Formula; Symmetry; Case; Method; Remark; Result
gas-phase ligand-exchange reaction TaH₃I₂ + SiH₄ → TaH₄I + SiH₃I; -; -; transition-state theory with Eckart tunneling on PBE0-D3(BJ)//ωB97X-D3(BJ); not checked against measurements; "log10 rate constant (cm3 molecule-1 s-1, 100 °C, high-P limit) -25.3; log10 rate constant (cm3 molecule-1 s-1, 200 °C, high-P limit) -21.7; log10 rate constant (cm3 molecule-1 s-1, 300 °C, high-P limit) -19.4; log10 rate constant (cm3 molecule-1 s-1, 400 °C, high-P limit) -18.0"
amorphous InGaZnO_x (In/Ga/Zn molar ratio 3/2/1); -; "O atom (bonded to 2 Ga and 1 Zn; 3.46 Å from the defect) at an O vacancy holding one H (charge +1; as H on metal; the missing O was bonded to 1 In, 2 Ga and 1 Zn; nearest metals Ga at 1.9 Å, In at 2.4 Å, Zn at 2.5 Å, Ga at 2.6 Å and Ga at 3.5 Å)"; r2SCAN meta-GGA; "not checked against measurements; a learned potential made the glass; without the cell's charged background, about 0.2 eV higher per unit of positive charge; with the core hole its sign may differ"; "initial-state O 1s core-level binding energy shift relative to the O average in the defect-free film 0.51 eV; initial-state O 1s core-level binding energy shift relative to the same atom in the defect-free structure 0.04 eV"
zinc-blende AlSb; -; Nb on the Al site; r2SCAN+rVV10; -; "d_min(Nb–Sb), q = +1 2.73 angstrom; displacement of Nb from the lattice site in charge state +1 0.14 angstrom; d_min(Nb–Sb), q = 0 2.75 angstrom; displacement of Nb from the lattice site in charge state 0 0.09 angstrom; d_min(Nb–Al), q = -1 2.83 angstrom; displacement of Nb from the lattice site in charge state -1 2.50 angstrom"
Hf on Ru's site in amorphous Ru70Ta30; -; mean over sites; RPBE on r2SCAN geometries; "not checked against measurements; a learned potential made the glass; only 2 sites gave a value; sites were chosen for an easy hop of the host's atom"; energy barrier for hopping into an adjacent Ru vacancy 0.22 eV
GaInZnO₄; R3m, no. 160; As interstitial defect, modeled as ordered, q = +3 defects at 1E20/cm³, no phonon scattering by electrons or holes; PBEsol (partly with r2SCAN force constants) + T-matrix and Boltzmann transport; "the same calculation in r2SCAN missed its lab check on dopants that give free carriers; the defect's scattering is probably a little low; the real, disordered material conducts heat much less well; rough, as an atom is too loosely held to be harmonic"; "mean defect-induced phonon scattering rate at 0.5 THz 0.83 ns⁻¹; mean defect-induced phonon scattering rate at 1 THz 11 ns⁻¹; mean defect-induced phonon scattering rate at 1.5 THz 74 ns⁻¹; mean defect-induced phonon scattering rate at 2 THz 100 ns⁻¹; mean defect-induced phonon scattering rate at 3 THz 150 ns⁻¹; mean defect-induced phonon scattering rate at 4 THz 140 ns⁻¹"
adsorbate-free (100) surface of Si₀.₅Ge₀.₅ with p(2×2)-ordered tilted dimers; -; Cl atom (bonded to Ge of the surface) of reacted ClF3 (split into Cl (on Ge) and 3 × F (on Si)), adsorbate coverage of 0.82 per nm²; r2SCAN ΔSCF on r2SCAN+rVV10 geometries; "one random arrangement of the alloy; other products may be lower"; Cl 2p3/2 core-level binding energy (CLBE, from the surface's pre-adsorption vacuum level, aligned to one measured peak) 203.24 eV
bare anatase-phase TiO₂ (101) substrate; -; "O atom (bonded to 2 H, and to Ti of the surface; donating 2 H bonds to O) of intact adsorbed H2O, adsorbate coverage of 0.86 per nm²"; HSE06 ΔSCF on r2SCAN+rVV10 geometries; not checked against measurements; O 1s binding energy shift relative to O bonded to 2 H in gas-phase H₂O -0.45 eV
(101)-oriented alpha-cristobalite SiO₂ with 4.9 Q3 Si-OH surface sites per nm²; -; "band of the Si-O stretch of OH bonded to Si (the lower in wavenumber of 2 such; 3 modes per cell) at the reacting site after the step Ge-O-H* + HfCl4 → Ge-O-HfCl3* + HCl (earlier: GeCl4 binds at O-H and loses Cl as HCl, then H2O replaces the grafted group's Cl with OH, releasing HCl (three times)), in-plane cell area of 1.6 nm²"; r2SCAN+rVV10; "such values missed their lab check in r2SCAN+rVV10; the product may have lower forms"; "minimum harmonic wavenumber among the band's modes 900 cm^-1; harmonic wave number of the uppermost mode in the band 950 cm^-1; harmonic vibrational frequency for an electric field normal to the surface 922 cm^-1; harmonic vibrational wavenumber for polarisation in the surface plane 908 cm^-1"
HNMe2 adsorbed on bare Cu(110); -; molecularly adsorbed at 0.93 per nm²; r2SCAN+rVV10; -; "Q_Bader(adsorbate), net 0.07 e; ΔΦ -0.89 eV"
CH₃CH₂OH* dissociation to CH₃CHOH* and H* on the PhEt-covered Mo(110) surface (1.7 PhEt/nm²); -; 1.75 nm² cell, PhEt: ethylbenzene; RPBE//rev-vdW-DF2; "the search may have missed a lower arrangement of the layer; any barrier to entering the layer is left out"; saddle-point energy with respect to the gaseous reactant 1.26 eV
rutile GeO2; P42/mnm; Tc on Ge's site, charge 0, spin 3/2, about D2h symmetry, nucleus: Ge with 6 O at 1.86 to 1.92 Å, 2.92 Å from the atom with the most spin, mean of 2 alike; r2SCAN on HSE06 geometries; -; "⁷³Ge NQCC (eQV_zz/h) -19.6 MHz; integrated spin magnetization in the atom's Voronoi volume 0.011 electrons"
ZB GaAs; -; pair made of Ga on the As site and O on the As site, charge 0, spin 1/2, about C1 symmetry, nucleus: Ga with 4 Ga at 2.37 to 2.50 Å, part of the defect and with the most spin; HSE06 hybrid DFT; the isotropic part lacks core polarization; "⁶⁹Ga isotropic hyperfine coupling -56.3 MHz; anisotropic part (A∥ − a_iso)/2 of the ⁶⁹Ga hyperfine interaction 78.6 MHz"
SnZn₂O₄; P4₁22, no. 91; Re on the Sn site; HSE06 hybrid DFT; -; "q_max (stable charge states) 3 e; lowest thermodynamically stable charge state 0.00 e"
Ru(0001) with a (2×2) O adlayer at quarter-monolayer coverage in hcp hollows; -; "band of the skeletal bend at CH bonded to two C and Pt (mixed with the symmetric Pt-C stretch of CH3 bonded to Pt; the higher in wavenumber of 2 such; one mode per cell) at the reacting site after the step Pt(MeCp)Me3 → Pt(MeCp)Me2* + Me*, in-plane cell area of 1.0 nm²"; rev-vdW-DF2; "such values missed their lab check in r2SCAN+rVV10; the product may have lower forms"; harmonic vibrational wavenumber ν̃ 535 cm^-1
slab model of the orthorhombic Pbcn ZrO₂ (100) surface (free-standing, 6 cation layers); -; H₂O adsorbed on both surfaces at 2 per 29 Å² each, indexed to lattice parameters 5.0, 5.6 and 5.2 Å; LDA on r2SCAN+rVV10 geometries; "the same calculation in r2SCAN+rVV10 missed its lab check; the Pbcn crystal isn't quite a minimum; the bare film is only metastable"; integral adsorption energy per H₂O, starting from the uncovered film (negative for exothermic uptake) -2.315 eV
InMe3 adsorbed on AlN(0001), with OH on three in four of the top Al atoms and H2O on the rest; -; molecularly adsorbed at 1.00 per nm²; HSE06-D3//r2SCAN+rVV10; "not checked against measurements; the slab has an unscreened polarization field; the surface is metastable, as it has a lower form; a bond of the surface opens"; adsorption energy (negative if bound) -1.03 eV
amorphous oxide of In and Zn in the atomic ratio 1:1; -; metal atom (of those within 4 Å) whose 1s level changes most at an O vacancy (charge +2); HSE06 ΔSCF on r2SCAN geometries; "not checked against measurements; a learned potential made the glass; some sites aren't minima in HSE06; some sites include a lasting rearrangement of the glass"; 1σ spread of the In 3d core-level binding-energy shift over 15 sites where that atom is In 0.31 eV
ordered Ga₀.₅Al₀.₅Sb; P4̄m2, no. 115; Cu on the Al site, ordered phase of the alloy; r2SCAN+rVV10; -; "copper Bader net charge at a total defect charge of -1 -0.02 e; copper Bader net charge at a total defect charge of -2 -0.04 e"
interfacial Ru replacing Ni in the CSL-matched interface of bcc Ta(110) with NiAl(110); -; one solute atom per 0.70 nm², with Ta strained 0.1% and 0.1% to fit a 2:3 surface-cell match at 0° rotation; RPBE; "the same calculation in r2SCAN missed its lab check; an idealized interface, with no sites tried inside the Ta; the conductor would break within itself first"; Rice-Wang change in cleavage work per impurity atom (negative when embrittling), impurity left on the NiAl side of the cleaved interface 0.23 eV
H₃PO₄-mediated Sn–O bond scission in aqueous Sn(CH₃)₂(OH)-OSn(OH)₂CH₃ (a molecular model of a tin-oxo photoresist); -; 3 additional explicit H₂O, etchant at 1 mol L⁻¹, path starting with binding of the new group at the metal center; ωB97M-V/C-PCM//B3LYP-D4; "this method missed its lab check; rough, as its top isn't a saddle; the metal has fewer neighbors than in many solids, so may react far more easily than its film; the metal may hold too few waters; ωB97M-V's barriers on metals are below measured ones; forms with a further bridge, which can be much lower, were left out"; "activation free energy at 25 °C (largest rise from the reactants or any earlier minimum) 37.1 kJ/mol; log10 of the reaction rate per bond in 1/s from the Eyring equation at 25 °C with 1 M etchant 6.3"
bare β-Ga₂O₃ (010) surface; -; "surface Ga atom (bonded to 3 O, and to O of the adsorbate; level with the adsorbate-free surface's top heavy atom) beside reacted AlMe2(OiPr) (split into C4H10AlO (on Ga and O) and CH3 (on Ga)), adsorbate coverage of 0.73 per nm²"; PBEsol ΔSCF on r2SCAN+rVV10 geometries; "its lab check passed, but had no case like this; the surface is metastable, as it has a lower form; other products may be lower"; XPS chemical shift of Ga 2p3/2 from the substrate component 0.40 eV
bare rutile SnO2(110); -; "band of the symmetric Hf-O stretch of O bonded to Hf and two Sn (mixed with the skeletal bend at Sn bonded to six O; one mode per cell) at the reacting site after the step HfCl4 → HfCl3* + Cl*, 1.3 nm² cell"; r2SCAN+rVV10; "not checked against measurements; the product may have lower forms"; out-of-plane IR intensity per cell 68 km/mol
otherwise clean Ge(001)-2×1, strained by −1.5% in its plane; -; "reaction BH2* → BH* + H* (decomposition of an adsorbed fragment; the group's H moves to a surface Ge atom that is three or more bonds from its site, and its B atom bonds to a surface Ge atom that is two bonds from its site) at the two atoms of one dimer (Ge-BH2 and Ge-H), 2.48 nm² cell"; transition-state theory on RPBE//r2SCAN+rVV10; "r2SCAN+rVV10 missed its lab check on barriers; a state with two lone dangling bonds may have a lower, spin-polarized form; the surface rearranged as it relaxed"; base-10 logarithm of the barrier-crossing rate constant in s⁻¹ at 400 °C 0.3
amorphous oxide of In and Zn in the atomic ratio 1:5; -; "In atom (bonded to 4 O and 1 H; to 5 O without the defect; 2.03 Å from the defect) at an O vacancy holding one H (charge +1; as H on metal; the missing O was bonded to 2 In and 2 Zn; nearest metals Zn at 2.0 Å, Zn at 2.0 Å, In at 2.2 Å, In at 2.9 Å and Zn at 3.2 Å)"; r2SCAN meta-GGA; "such values missed their lab check, which had only other elements; a learned potential made the glass"; "QCC C_Q for In-115 -313 MHz; EFG asymmetry parameter η 0.76"
TiB₂; P6/mmm, no. 191; cleavage fracture on (101̄1) planes, AlB₂-type structure, cleaved across a 1.36 Å interplanar gap, B-terminated on both faces; r2SCAN+rVV10 on r2SCAN geometries; not checked against measurements; "relaxed cleavage energy (sum over both faces, 1×1 cell) 7.07 J/m2; rigid decohesion energy (sum over both surfaces, no relaxation) 7.59 J/m2; ideal cleavage strength (rigid separation, estimated at the opening where the r2SCAN stress peaks) 57.6 GPa"
bond scission Si₂H₆* → SiH₃SiH₂* + H* on Ni/Si-terminated NiSi(111) bearing 1.9 coadsorbed dimethylaminopropoxide (dmap) per nm²; -; 1.54 nm² cell, dmap: 1-dimethylamino-2-propoxide; rev-vdW-DF2; "this method missed its lab check on clean surfaces' barriers; the layer has a lower arrangement that the search missed; the surface itself rearranges"; saddle-point energy with respect to the gaseous reactant -0.41 eV
ZrSiO4; I41/amd; interstitial B; DD-RSH-CAM; -; "d_min(B–O), q = +3 1.46 angstrom; d_min(B–O), q = +1 1.39 angstrom; d_min(B–O), q = -1 1.30 angstrom; d_min(B–O), q = -3 1.42 angstrom"
Al₃Ti; I4/mmm, no. 139; tI8 D0₂₂, shear loading on (001) toward [110], all other stresses relaxed; r2SCAN meta-GGA; past the first instability in r2SCAN; ρv² of the slowest elastic wave under 21% shear strain 17.2 GPa
atomic fluorine adsorbed on iridium (111) with oxygen preadsorbed at 5.8 atoms/nm²; -; in-plane cell area 1.03 nm²; RPBE//rev-vdW-DF2; the same calculation in rev-vdW-DF2 missed its lab check on clean surfaces; "adsorption energy E_ads (negative = bound) -3.20 eV; change in E_ads with respect to the pristine surface (positive = less strongly bound) -0.02 eV"
gas-phase reaction Al(CH3CH(CH3)O)(CH3)2 + SiF(OSiH3)3 → Al(CH3CH(CH3)O)(CH3)F + Si(CH3)(OSiH3)3; -; "second reactant: a molecular model of a fluoride; surface modeled: silica"; PW6B95-D3(BJ)//ωB97X-D3(BJ); not checked against measurements; ΔH of reaction at 298 K -49.9 kJ/mol
ZnTe; F4̄3m, no. 216; Si on the Zn site, 1×10²⁰ cm⁻³ neutral defects, silicon relaxed off-site into a vacancy–interstitial-like configuration; PBEsol (partly with r2SCAN force constants) + T-matrix and Boltzmann transport; the same calculation in r2SCAN missed its lab check; "mean defect-induced phonon scattering rate at 0.5 THz 0.21 ns⁻¹; mean defect-induced phonon scattering rate at 1 THz 8.8 ns⁻¹; mean defect-induced phonon scattering rate at 1.5 THz 57 ns⁻¹; mean defect-induced phonon scattering rate at 2 THz 67 ns⁻¹"
elementary reaction SiH₃SiH₂SiH₂* → SiH₂SiH₂* + SiH₃* on the Sc–Si termination of ScSi(010) (indices for a cell with c < a < b); -; -; optB88-vdW//rev-vdW-DF2; "not checked against measurements; an adsorbate has partly split"; reaction energy for separately adsorbed reactants and products -0.62 eV